Computed values

According to r2SCAN+rVV10, C4H7N5O (P-1) has a 2p-projected electron count per N site in the occupied bands of 3.7 and a normalized first moment of the occupied N 2p projected density of states about the VBM of -5.29 eV.
According to r2SCAN+rVV10, SrNb3Se6 (P63/mcm) has a 4d-projected electron count per Nb site in the occupied bands of 4.2, a niobium 4d band centre (filled states only, Fermi level at zero) of -2.56 eV, a 4p-projected electron count per Se site in the occupied bands of 4.5 and a selenium 4p band centre (filled states only, Fermi level at zero) of -3.29 eV.
At the r2SCAN+rVV10 level, C12H8AgN3O3S (P-1) shows a 2p-projected electron count per N site in the occupied bands of 2.9, a normalized first moment of the occupied N 2p projected density of states about the VBM of -5.76 eV, a 1s-projected electron count per H site in the occupied bands of 0.7, a normalized first moment of the occupied H 1s projected density of states about the VBM of -6.38 eV, a 3p-projected electron count per S site in the occupied bands of 3.7 and a normalized first moment of the occupied S 3p projected density of states about the VBM of -3.99 eV.
At the r2SCAN level, Cr4InGeC2 (P-6m2) shows a 3d-projected electron count per Cr site in the occupied bands of 5.0, a chromium 3d band centre (filled states only, Fermi level at zero) of -2.66 eV, a 5s-projected electron count per In site in the occupied bands of 1.1, an indium 5s band centre (filled states only, Fermi level at zero) of -5.96 eV, a 5p-projected electron count per In site in the occupied bands of 2.3 and an indium 5p band centre (filled states only, Fermi level at zero) of -3.54 eV.
According to r2SCAN, Np3Se4 (I-43d) has a 6d-projected electron count per Np site in the occupied bands of 2.0, a 5f-projected electron count per Np site in the occupied bands of 4.3, a neptunium 5f band centre (filled states only, Fermi level at zero) of -1.46 eV, a 4p-projected electron count per Se site in the occupied bands of 4.4 and a selenium 4p band centre (filled states only, Fermi level at zero) of -4.36 eV.
According to r2SCAN, Au3Sn2 (Fdd2) has a 5d-projected electron count per Au site in the occupied bands of 9.7, a gold 5d band centre (filled states only, Fermi level at zero) of -4.79 eV, a 5s-projected electron count per Sn site in the occupied bands of 1.8, a tin 5s band centre (filled states only, Fermi level at zero) of -6.87 eV, a 5p-projected electron count per Sn site in the occupied bands of 2.5 and a tin 5p band centre (filled states only, Fermi level at zero) of -3.82 eV.
At the r2SCAN level, YSc3Fe8 (R3m) shows a 4d-projected electron count per Y site in the occupied bands of 2.5, an yttrium 4d band centre (filled states only, Fermi level at zero) of -1.81 eV, a 3d-projected electron count per Sc site in the occupied bands of 2.0, a scandium 3d band centre (filled states only, Fermi level at zero) of -1.37 eV, a 3d-projected electron count per Fe site in the occupied bands of 6.8 and an iron 3d band centre (filled states only, Fermi level at zero) of -1.97 eV.
According to r2SCAN+U, Bi3Cu2Sb3O14 (C2/m) has a 6s-projected electron count per Bi site in the occupied bands of 1.9, a normalized first moment of the occupied Bi 6s projected density of states about the VBM of -8.38 eV, a 6p-projected electron count per Bi site in the occupied bands of 1.2, a normalized first moment of the occupied Bi 6p projected density of states about the VBM of -3.93 eV, a 3d-projected electron count per Cu site in the occupied bands of 9.2 and a normalized first moment of the occupied Cu 3d projected density of states about the VBM of -3.73 eV.
At the r2SCAN level, Sr2Rh4GaSb3 (P-4m2) shows a 4d-projected electron count per Rh site in the occupied bands of 8.6, a rhodium 4d band centre (filled states only, Fermi level at zero) of -2.55 eV, a 4s-projected electron count per Ga site in the occupied bands of 1.3, a gallium 4s band centre (filled states only, Fermi level at zero) of -6.54 eV, a 4p-projected electron count per Ga site in the occupied bands of 2.2 and a gallium 4p band centre (filled states only, Fermi level at zero) of -3.00 eV.
According to r2SCAN, Ba2In2Al (C2/m) has a 5p-projected electron count per Ba site in the occupied bands of 6.0, a barium 5p band centre (filled states only, Fermi level at zero) of -14.05 eV, a 5s-projected electron count per In site in the occupied bands of 1.4, an indium 5s band centre (filled states only, Fermi level at zero) of -5.14 eV, a 5p-projected electron count per In site in the occupied bands of 2.6 and an indium 5p band centre (filled states only, Fermi level at zero) of -1.55 eV.
At the r2SCAN level, SrPd2Si (Pmmn) shows a 4d-projected electron count per Pd site in the occupied bands of 9.4, a palladium 4d band centre (filled states only, Fermi level at zero) of -3.61 eV, a 3p-projected electron count per Si site in the occupied bands of 3.2 and a silicon 3p band centre (filled states only, Fermi level at zero) of -3.38 eV.
According to r2SCAN, Sr3Au4In4 (Immm) has a 5d-projected electron count per Au site in the occupied bands of 9.7, a gold 5d band centre (filled states only, Fermi level at zero) of -4.86 eV, a 5s-projected electron count per In site in the occupied bands of 1.4, an indium 5s band centre (filled states only, Fermi level at zero) of -5.50 eV, a 5p-projected electron count per In site in the occupied bands of 2.5 and an indium 5p band centre (filled states only, Fermi level at zero) of -2.79 eV.
According to r2SCAN+rVV10, C8H8ClN3S (P-1) has a 2p-projected electron count per C site in the occupied bands of 2.7, a normalized first moment of the occupied C 2p projected density of states about the VBM of -5.30 eV, a 1s-projected electron count per H site in the occupied bands of 0.6, a normalized first moment of the occupied H 1s projected density of states about the VBM of -6.90 eV, a 2p-projected electron count per N site in the occupied bands of 3.6 and a normalized first moment of the occupied N 2p projected density of states about the VBM of -5.77 eV.
According to r2SCAN, Ca2Pt3Ga4Ge (P-4m2) has a 4s-projected electron count per Ge site in the occupied bands of 1.4, a germanium 4s band centre (filled states only, Fermi level at zero) of -8.60 eV, a 4p-projected electron count per Ge site in the occupied bands of 2.9 and a germanium 4p band centre (filled states only, Fermi level at zero) of -3.90 eV.
At the r2SCAN level, ordered Ba0.375Sr0.125Ca0.5 (I4/mmm) shows a 5p-projected electron count per Ba site in the occupied bands of 6.0 and a barium 5p band centre (filled states only, Fermi level at zero) of -14.54 eV.
At the r2SCAN+U level, KTl2PuF6 (P-1) shows a 6d-projected electron count per Pu site in the occupied bands of 1.0, a normalized first moment of the occupied Pu 6d projected density of states about the VBM of -6.11 eV, a 5f-projected electron count per Pu site in the occupied bands of 5.2, a normalized first moment of the occupied Pu 5f projected density of states about the VBM of -0.64 eV, a 2p-projected electron count per F site in the occupied bands of 5.6 and a normalized first moment of the occupied F 2p projected density of states about the VBM of -5.31 eV.
According to r2SCAN, Sc2ZnB2 (Cmmm) has a 3d-projected electron count per Sc site in the occupied bands of 1.9, a scandium 3d band centre (filled states only, Fermi level at zero) of -1.94 eV, a 3d-projected electron count per Zn site in the occupied bands of 9.9, a zinc 3d band centre (filled states only, Fermi level at zero) of -7.15 eV, a 2p-projected electron count per B site in the occupied bands of 2.7 and a boron 2p band centre (filled states only, Fermi level at zero) of -3.38 eV.
At the r2SCAN+rVV10 level, CdGaICl4 (C2/m) shows a 4d-projected electron count per Cd site in the occupied bands of 10, a normalized first moment of the occupied Cd 4d projected density of states about the VBM of -7.77 eV, a 4s-projected electron count per Ga site in the occupied bands of 0.9, a normalized first moment of the occupied Ga 4s projected density of states about the VBM of -8.39 eV, a 4p-projected electron count per Ga site in the occupied bands of 1.5 and a 5p-projected electron count per I site in the occupied bands of 5.5.
According to r2SCAN, CuScOSe (P4/nmm) has a 4p-projected electron count per Se site in the occupied bands of 4.9 and a normalized first moment of the occupied Se 4p projected density of states about the VBM of -3.62 eV.
At the r2SCAN+rVV10 level, BaGa2Se2S2 (Cccm) shows a 5p-projected electron count per Ba site in the occupied bands of 6.0, a normalized first moment of the occupied Ba 5p projected density of states about the VBM of -12.03 eV, a 4s-projected electron count per Ga site in the occupied bands of 1.0, a normalized first moment of the occupied Ga 4s projected density of states about the VBM of -6.80 eV, a 4p-projected electron count per Ga site in the occupied bands of 1.7 and a 4p-projected electron count per Se site in the occupied bands of 4.7.
According to r2SCAN, Ag2FeGeS4 (I-42m) has a 4p-projected electron count per Ge site in the occupied bands of 2.1, a 3p-projected electron count per S site in the occupied bands of 4.8 and a normalized first moment of the occupied S 3p projected density of states about the VBM of -3.70 eV.
According to r2SCAN+rVV10, C10H10ClNO4 (P21/m) has a 2p-projected electron count per C site in the occupied bands of 2.6, a normalized first moment of the occupied C 2p projected density of states about the VBM of -4.56 eV, a 1s-projected electron count per H site in the occupied bands of 0.6, a normalized first moment of the occupied H 1s projected density of states about the VBM of -6.05 eV, a 2p-projected electron count per O site in the occupied bands of 4.7 and a normalized first moment of the occupied O 2p projected density of states about the VBM of -3.10 eV.
At the r2SCAN+U+rVV10 level, Cs3MnBr5 (I4/mcm) shows a 5p-projected electron count per Cs site in the occupied bands of 6.0, a normalized first moment of the occupied Cs 5p projected density of states about the VBM of -6.79 eV, a 3d-projected electron count per Mn site in the occupied bands of 5.2, a normalized first moment of the occupied Mn 3d projected density of states about the VBM of -2.93 eV, a 4p-projected electron count per Br site in the occupied bands of 5.7 and a normalized first moment of the occupied Br 4p projected density of states about the VBM of -1.28 eV.
According to r2SCAN+rVV10, C7H4AgNO5 (P21/c) has a 4d-projected electron count per Ag site in the occupied bands of 9.8, a normalized first moment of the occupied Ag 4d projected density of states about the VBM of -2.28 eV, a 2p-projected electron count per C site in the occupied bands of 2.5, a normalized first moment of the occupied C 2p projected density of states about the VBM of -5.06 eV, a 2p-projected electron count per O site in the occupied bands of 4.6 and a normalized first moment of the occupied O 2p projected density of states about the VBM of -4.13 eV.